A neutral Al vacancy (7-fold site) in LaY2Cu2Al7 (space group C2/m) (36-atom cell) was studied in r2SCAN meta-GGA, where its density of states within about 0.4 eV of the Fermi level equals 0.420 states/eV per atom.
Within DFT (PBEsol), a neutral native Pt interstitial in intermetallic Mg12PtIn3 (space group P4/mmm, #123) (pure-element reservoirs, 32-atom supercell) is found to have a formation energy of -0.52 eV.